First-principles data

DFT-r2SCAN predicts that hexagonal Sc10Ge3Sb3 [P-62m] has a Sc 3d electron count per atom (filled states) of 1.9, a scandium 3d band centre (filled states only, Fermi level at zero) of -1.75 eV, a Ge 4s electron count per atom (filled states) of 1.5, a germanium 4s band centre (filled states only, Fermi level at zero) of -8.71 eV, a Ge 4p electron count per atom (filled states) of 3.4 and a germanium 4p band centre (filled states only, Fermi level at zero) of -2.53 eV.